r2SCAN predicts that Cr2GaGe (space group P4/mmm) has a magnetization M of 0.0 μ_B/atom. r2SCAN predicts that NbCo7P24 (space group R-3) has a magnetization M of 0.0 μ_B/atom. r2SCAN predicts that Tl2Ba2GeSe5 (space group P21) has a magnetization M of 0.0 μ_B/atom. r2SCAN gives MgBe(SeO4)2 (space group P-4) a magnetization M of 0.0 μ_B/atom. r2SCAN+rVV10 gives GaNbMoO7 (space group P3m1) a magnetization M of 0.0 μ_B/atom. r2SCAN+rVV10 gives Ag2Nb2S5 (space group Cmcm) a magnetization M of 0.0 μ_B/atom. r2SCAN+rVV10 predicts that Zn2C (space group Pn-3m) has a magnetization M of 0.0 μ_B/atom. r2SCAN+U gives Ni7O8 (space group Cmmm) a magnetization M of 0.0 μ_B/atom. r2SCAN gives Th2RuAl3 (space group P63/mmc) a magnetization M of 0.0 μ_B/atom. r2SCAN gives Y5B2 (space group P21/c) (remark: the magnetic order is undecided) a magnetization M of 0.0 μ_B/atom. r2SCAN predicts that BiOF (space group I-4) has a magnetization M of 0.0 μ_B/atom. r2SCAN gives NdZr3Ta2 (space group P21/m) (remark: 4f moments left out) a magnetization M of 0.0 μ_B/atom.